Cs₂PbSnBr₆ [#123], P4/mmm atomic arrangement with 33% mixed pairs by r²SCAN → volume 40.8 Å³/atom
BaSrZrHfO₆ [#47], 10 GPa by GGA-PBEsol → computed smallest direct gap 3.527 eV